First-principles data

A vacancy on the oxygen sublattice paired with a silicon substitutional on hafnium in hafnium oxide in Pca2₁ (charge -3, spin 1/2, on the O site with 3 Hf at a mean 2.10 Å, about C1 symmetry, nucleus: O with 4 Hf at 2.14 to 2.23 Å, 3.47 Å from the atom with the most spin) was studied in r2SCAN on HSE06 geometries (remark: the electron may be partly the host's own; in a test radical the isotropic part was over 25% off the all-electron value), where its isotropic ¹⁷O HFCC equals -18.0 MHz and its ¹⁷O anisotropic hfi parameter (A∥ − a)/2 equals -5.30 MHz.